First-principles data

formula & system & theory & remark & result \\
\hline
Ge–Ge bond scission by aqueous OH⁻ in Ge(SiH₃)₂(OH)-GeH₃ (SiGe cluster model) & explicit solvation by 3 further H2O, 1 mol dm⁻³ etchant, by an associative mechanism & ωB97M-V/C-PCM//B3LYP-D4 & this method missed its lab check; the change with temperature is unreliable; ωB97M-V's barriers for Ge and SiGe are far above those from measured etch rates & log10 of the per-bond transition state theory rate in s⁻¹ at 80 °C in 1 M etchant 0.6 \\
H₃O⁺-mediated hydrolysis of the P–O bond of PH(O)(OCH₂CH₃)-OCH₂CH₃ in water & explicit solvation by 3 further H2O, 1 mol dm⁻³ etchant, by an associative mechanism & r2SCAN-D4/SMD//B3LYP-D4 & this method missed its lab check; the change with temperature is unreliable; probably too high, as the hydronium must stay beside the bond & log10 of the per-bond transition state theory rate in s⁻¹ at 80 °C in 1 M etchant -6.1 \\
Si-C bond rupture in the SiF₃-CH₂OH model cluster by HF(aq), representing a pristine or plasma-processed low-k film & explicit solvation by 3 further H2O, 1 mol dm⁻³ etchant, by an associative mechanism & DLPNO-CCSD(T)/CBS//B3LYP-D4 plus ωB97M-V/SMD solvation & this method missed its lab check; the change with temperature is unreliable & log10 of the per-bond transition state theory rate in s⁻¹ at 80 °C in 1 M etchant -8.2 \\
the aqueous cleavage of the Si-C bond of Si(OH)F2-CH3 (a cluster model of a low-k organosilicate) by HF with H3O⁺ & 3 further explicit waters, etchant at 1 mol/L, its parts already together, associative path & PBE0-D3(BJ)/SMD//B3LYP-D4 & this method missed its lab check; the change with temperature is unreliable & log₁₀(k_TST/s⁻¹) per bond (80 °C, [preassociated etchant] = 1 M) -10.8 \\
H₃O⁺-mediated hydrolysis of the Si–O bond of SiH₃-OH in water & explicit solvation by 3 further H2O, 1 mol dm⁻³ etchant, by an associative mechanism & PBE0-D3(BJ)/SMD//B3LYP-D4 & this method missed its lab check; the change with temperature is unreliable; probably too high, as the hydronium must stay beside the bond & log10 of the per-bond transition state theory rate in s⁻¹ at 80 °C in 1 M etchant 4.8; log10 of the per-bond transition state theory rate in s⁻¹ at 160 °C in 1 M etchant 4.9 \\
the aqueous cleavage of the Si-N bond of Si(NH2)(OH)2-NH2 (a cluster model of silicon nitride) by water (helped by NH3) & 3 further explicit waters, etchant at 1 mol/L, associative path & LC-ωPBE-D3(BJ)/SMD//B3LYP-D4 & this method missed its lab check; the change with temperature is unreliable; ωB97M-V's Si-N barriers are far below those from measured etch rates & log10 of the per-bond transition state theory rate in s⁻¹ at 80 °C in 1 M etchant 3.9 \\
aqueous reaction Si(OH)₃-NH₂ + OH⁻ (Si–N scission, SiN_x cluster model) & explicit solvation by 6 further H2O, 1 mol dm⁻³ etchant, by an associative mechanism & ωB97M-V/C-PCM//B3LYP-D4 & this method missed its lab check; the change with temperature is unreliable; ωB97M-V's Si-N barriers are far below those from measured etch rates & log10 of the per-bond transition state theory rate in s⁻¹ at 80 °C in 1 M etchant 4.5 \\
the aqueous oxidation of the Si-Si bond of SiH-Si under the dimer of a nine-atom cage cut from Si(100) and capped with H (a cluster model of silicon) by peracetic acid & 3 further explicit waters, etchant at 1 mol/L, multistep oxidation & r2SCAN-D4/SMD//B3LYP-D4 & this method missed its lab check; the change with temperature is unreliable & log10 of the per-bond transition state theory rate in s⁻¹ at 80 °C in 1 M etchant 0.0 \\
the aqueous cleavage of the Si-O bond of Si(CF3)(OH)2-OSiH3 (a cluster model of a low-k film or a silane's monolayer) by HF & 3 further explicit waters, etchant at 1 mol/L, associative path & PBE0-D3(BJ)/SMD//B3LYP-D4 & this method missed its lab check; the change with temperature is unreliable & log10 of the per-bond transition state theory rate in s⁻¹ at 80 °C in 1 M etchant 6.5 \\
Si–Ge bond oxidation in Si(GeH₃)₃-GeH₃ (SiGe cluster model) by aqueous H₂SO₅ & extra explicit H2O: 3, etchant: 1 M and preassociated, oxidation: single-step & ωB97M-V/C-PCM//B3LYP-D4 & this method missed its lab check; the change with temperature is unreliable; probably too high, as this functional overestimates saddles with a long O-O bond; ωB97M-V's barriers for Ge and SiGe are far above those from measured etch rates & log₁₀(k_TST/s⁻¹) per bond (80 °C, [preassociated etchant] = 1 M) -11.1; log₁₀(k_TST/s⁻¹) per bond (130 °C, [preassociated etchant] = 1 M) -9.2 \\
aqueous-phase scission of the zirconium–oxygen bond in Zr(OH)F₂-OZr(OH)₃ (a molecular model for ZrO₂) by the OH⁻ ion & 1 M etchant, +3 explicit H2O, hydrolytic cleavage & ωB97M-V/C-PCM//B3LYP-D4 & this method missed its lab check; the change with temperature is unreliable; the metal has fewer neighbors than in many solids, so may react far more easily than its film; the metal may hold too few waters; ωB97M-V's barriers on metals are below measured ones; forms with a further bridge, which can be much lower, were left out & log10 of the per-bond transition state theory rate in s⁻¹ at 80 °C in 1 M etchant 1.8 \\
aqueous cleavage of the Hf-O bond of Hf(OH)3-OZr(OH)3 (a cluster model of doped or mixed HfO2) by acid hydrolysis with H3O⁺ & 1 M etchant, +3 explicit H2O, hydrolytic cleavage & LC-ωPBE-D3(BJ)/SMD//B3LYP-D4 & this method missed its lab check; the change with temperature is unreliable; a lower path may exist; the metal has fewer neighbors than in many solids, so may react far more easily than its film; the metal may hold too few waters; ωB97M-V's barriers on metals are below measured ones; forms with a further bridge, which can be much lower, were left out & log10 of the per-bond transition state theory rate in s⁻¹ at 80 °C in 1 M etchant 2.9; log10 of the per-bond transition state theory rate in s⁻¹ at 160 °C in 1 M etchant 4.4 \\
Si(SiH₃)F₂-H + OH⁻ + N(CH₃)₄⁺ (aq), Si-H bond cleavage (Si cluster) & 3 additional explicit water molecules, 1 M preassociated etchant, associative pathway & PBE0-D3(BJ)/SMD//B3LYP-D4 & this method missed its lab check; the change with temperature is unreliable; another path, with a much lower barrier, may be taken instead & log₁₀(k_TST/s⁻¹) per bond (80 °C, [preassociated etchant] = 1 M) 4.6 \\
In–P bond oxidation in In(OH)₂(H₂O)-PH₂ (InP cluster model) by aqueous H₂O₂ & 2 extra explicit H2O, [etchant] = 1 M, multistep oxidation pathway & PBE0-D3(BJ)/SMD//B3LYP-D4 & this method missed its lab check; the change with temperature is unreliable; B3LYP-D4 and ωB97M-V disagree, so the saddle may be misplaced; the metal has fewer neighbors than in many solids, so may react far more easily than its film; the metal may hold too few waters; ωB97M-V's barriers on metals are below measured ones & log10 of the per-bond transition state theory rate in s⁻¹ at 80 °C in 1 M etchant -1.9 \\
the aqueous cleavage of the Ge-H bond of Ge(GeH3)3-H (a cluster model of germanium) by water (helped by H3PO4) & 3 further explicit waters, etchant at 1 mol/L, direct path with no adduct & ωB97M-V/C-PCM//B3LYP-D4 & this method missed its lab check; the change with temperature is unreliable; ωB97M-V's barriers for Ge and SiGe are far above those from measured etch rates & log10 of the per-bond transition state theory rate in s⁻¹ at 80 °C in 1 M etchant -14.5; log10 of the per-bond transition state theory rate in s⁻¹ at 160 °C in 1 M etchant -11.3 \\
the aqueous cleavage of the P-O bond of PO(OH)2-OPO(OH)2 (a cluster model of phosphosilicate glass) by F⁻ & 3 further explicit waters, etchant at 1 mol/L, associative path & r2SCAN-D4/SMD//B3LYP-D4 & this method missed its lab check & log10 of the per-bond transition state theory rate in s⁻¹ at 25 °C in 1 M etchant -3.2 \\